Calculations on a Mg-for-Ga substitution (Mg_Ga) in gallium(III) nitride (in its lowest form at each charge) with HSE06 (remark: not checked against measurements) yield a min eig(Pij), elastic dipole tensor, q = -1, EF − E_VBM = 0 (positive for expansion) of 3.4 eV, an intermediate principal component of the defect elastic dipole in charge state -1, Fermi energy at the valence-band maximum, positive for a defect that expands the host of 3.4 eV and a largest principal elastic dipole component, q = -1, Fermi level referenced to and set at the VBM (positive sign for lattice dilation) of 4.5 eV.
Calculations on vanadium (V, which isn't a vacancy) on Si's site in diamond cubic Si [Fd-3m] (in its lowest form at each charge) with DD-r²SCAN (remark: the spin is unsure) yield an algebraically smallest eigenvalue of Pij, the elastic dipole tensor, in the 0 charge state (positive if the crystal expands) of 2.6 eV, a second-largest principal component of the elastic dipole tensor for charge state 0 (positive if the defect expands the lattice) of 2.6 eV and a highest principal component of the elastic dipole tensor, P_max (charge state 0, positive for expansion of the host) of 5.4 eV.
With HSE06, we obtain for a Hg-for-Hf substitution (Hg_Hf) in monoclinic hafnia (in its lowest form at each charge) (remark: the supercell may bias an open shell's anisotropy; not checked against measurements) a min eig(Pij), elastic dipole tensor, q = -1, EF − E_VBM = 0 (positive for expansion) of 6.4 eV, an intermediate principal component of the defect elastic dipole in charge state -1, Fermi energy at the valence-band maximum, positive for a defect that expands the host of 11.9 eV and a largest principal elastic dipole component, q = -1, Fermi level referenced to and set at the VBM (positive sign for lattice dilation) of 14.8 eV.
Calculations on a pair made of a N-for-O substitution and an In-site vacancy (N_O–V_In) in IGZO [P2/m] (with its cations ordered, in its lowest form at each charge) with r²SCAN (remark: the supercell may bias an open shell's anisotropy; not checked against measurements) yield an algebraically smallest eigenvalue of Pij, the elastic dipole tensor, in the 0 charge state (positive if the crystal expands) of -1.7 eV, a second-largest principal component of the elastic dipole tensor for charge state 0 (positive if the defect expands the lattice) of 4.4 eV and a highest principal component of the elastic dipole tensor, P_max (charge state 0, positive for expansion of the host) of 12.6 eV.
Calculations on a Mg-for-Al substitution (Mg_Al) in L12 scandium trialuminide with r²SCAN (remark: not checked against measurements) yield a lowest eigenvalue of the elastic dipole tensor (positive for lattice expansion) of 3.4 eV, an intermediate eigenvalue of the elastic dipole tensor (positive for lattice expansion) of 3.6 eV and a maximum eigenvalue of the elastic dipole tensor Pij (positive = expansive) of 3.6 eV.
With DD-r²SCAN, we obtain for a vacancy of S next to interstitial H in zinc-blende ZnS [F-43m] (in its lowest form at each charge) (remark: not checked against measurements) a min eig(Pij), elastic dipole tensor, q = +1, EF − E_VBM = 0 (positive for expansion) of -3.2 eV, an intermediate principal component of the defect elastic dipole in charge state +1, Fermi energy at the valence-band maximum, positive for a defect that expands the host of 2.6 eV and a largest principal elastic dipole component, q = +1, Fermi level referenced to and set at the VBM (positive sign for lattice dilation) of 3.4 eV.
Calculations on a Mn-for-Si substitution (Mn_Si) in 4H-silicon carbide (in its lowest form at each charge) with HSE06 (remark: not checked against measurements) yield a min eig(Pij), elastic dipole tensor, q = -1, EF − E_VBM = 0 (positive for expansion) of 4.3 eV, an intermediate principal component of the defect elastic dipole in charge state -1, Fermi energy at the valence-band maximum, positive for a defect that expands the host of 9.3 eV and a largest principal elastic dipole component, q = -1, Fermi level referenced to and set at the VBM (positive sign for lattice dilation) of 9.3 eV.
With DD-r²SCAN, we obtain for an oxygen divacancy (V_O–V_O) in HZO [Pc] (an ordered alloy, in its lowest form at each charge) (remark: the supercell may bias an open shell's anisotropy; not checked against measurements) a min eig(Pij), elastic dipole tensor, q = +1, EF − E_VBM = 0 (positive for expansion) of -8.0 eV, an intermediate principal component of the defect elastic dipole in charge state +1, Fermi energy at the valence-band maximum, positive for a defect that expands the host of -5.4 eV and a largest principal elastic dipole component, q = +1, Fermi level referenced to and set at the VBM (positive sign for lattice dilation) of 0.3 eV.
Calculations on Mo at an interstitial site (Mo_i) in alpha-aluminum oxide (in its lowest form at each charge) with DD-r²SCAN (remark: the supercell may bias an open shell's anisotropy; not checked against measurements) yield a min eig(Pij), elastic dipole tensor, q = +2, EF − E_VBM = 0 (positive for expansion) of 24.9 eV, an intermediate principal component of the defect elastic dipole in charge state +2, Fermi energy at the valence-band maximum, positive for a defect that expands the host of 24.9 eV and a largest principal elastic dipole component, q = +2, Fermi level referenced to and set at the VBM (positive sign for lattice dilation) of 46.8 eV.
Calculations on a Nb-for-Si substitution (Nb_Si) in low quartz (silicon dioxide) (in its lowest form at each charge) with DD-r²SCAN (remark: the supercell may bias an open shell's anisotropy; not checked against measurements) yield an algebraically smallest eigenvalue of Pij, the elastic dipole tensor, in the 0 charge state (positive if the crystal expands) of 0.5 eV, a second-largest principal component of the elastic dipole tensor for charge state 0 (positive if the defect expands the lattice) of 3.0 eV and a highest principal component of the elastic dipole tensor, P_max (charge state 0, positive for expansion of the host) of 8.2 eV.
With DD-r²SCAN, we obtain for a pair made of a Mg-for-Zr substitution and an O-site vacancy (Mg_Zr–V_O) in monoclinic zirconium dioxide [P21/c] (in its lowest form at each charge) (remark: not checked against measurements) an algebraically smallest eigenvalue of Pij, the elastic dipole tensor, in the 0 charge state (positive if the crystal expands) of -8.2 eV, a second-largest principal component of the elastic dipole tensor for charge state 0 (positive if the defect expands the lattice) of -1.3 eV and a highest principal component of the elastic dipole tensor, P_max (charge state 0, positive for expansion of the host) of 0.9 eV.
With r²SCAN, we obtain for an Al-for-Ni substitution (Al_Ni) in MnP-type nickel monosilicide [Pnma] (remark: not checked against measurements) a lowest eigenvalue of the elastic dipole tensor (positive for lattice expansion) of 6.2 eV, an intermediate eigenvalue of the elastic dipole tensor (positive for lattice expansion) of 9.0 eV and a maximum eigenvalue of the elastic dipole tensor Pij (positive = expansive) of 11.0 eV.
Calculations on a pair made of a N-for-O substitution and an O-site vacancy (N_O–V_O) in bromellite (beryllia) (in the lowest form on its migration path) with HSE06 (remark: a rival form or path lies close; not checked against measurements) yield a min eig(Pij), elastic dipole tensor, q = +1, EF − E_VBM = 0 (positive for expansion) of 7.9 eV, an intermediate principal component of the defect elastic dipole in charge state +1, Fermi energy at the valence-band maximum, positive for a defect that expands the host of 8.2 eV and a largest principal elastic dipole component, q = +1, Fermi level referenced to and set at the VBM (positive sign for lattice dilation) of 12.4 eV.
Calculations on Be on Al's site next to a vacancy of Al in wurtzite AlN [P63mc] (in the lowest form on its migration path) with HSE06 (remark: the pair may not be bound; a rival form or path lies close; not checked against measurements) yield a min eig(Pij), elastic dipole tensor, q = -4, EF − E_VBM = 0 (positive for expansion) of -22.1 eV, an intermediate principal component of the defect elastic dipole in charge state -4, Fermi energy at the valence-band maximum, positive for a defect that expands the host of 22.8 eV and a largest principal elastic dipole component, q = -4, Fermi level referenced to and set at the VBM (positive sign for lattice dilation) of 23.7 eV.
With HSE06, we obtain for a Zn-for-Si substitution (Zn_Si) in beta-silicon nitride (in its lowest form at each charge) (remark: the supercell may bias an open shell's anisotropy; not checked against measurements) a min eig(Pij), elastic dipole tensor, q = -1, EF − E_VBM = 0 (positive for expansion) of 11.5 eV, an intermediate principal component of the defect elastic dipole in charge state -1, Fermi energy at the valence-band maximum, positive for a defect that expands the host of 13.4 eV and a largest principal elastic dipole component, q = -1, Fermi level referenced to and set at the VBM (positive sign for lattice dilation) of 18.6 eV.
With DD-r²SCAN, we obtain for a substitutional Tc atom (Tc_C) in cubic diamond (carbon) (in its lowest form at each charge) an algebraically smallest eigenvalue of Pij, the elastic dipole tensor, in the 0 charge state (positive if the crystal expands) of 36.7 eV, a second-largest principal component of the elastic dipole tensor for charge state 0 (positive if the defect expands the lattice) of 36.7 eV and a highest principal component of the elastic dipole tensor, P_max (charge state 0, positive for expansion of the host) of 42.8 eV.